DFT results

- Ag2MnMgCs2S4 (C222): PBEsol+DMFT largest long-lived d-shell local moment in the paramagnetic state 4.763 μB, highest instantaneous on-site magnetic moment of the d electrons 4.788 μB
- MgAl2Se2Te2 (C2): HSE06 computed energy gap 2.80 eV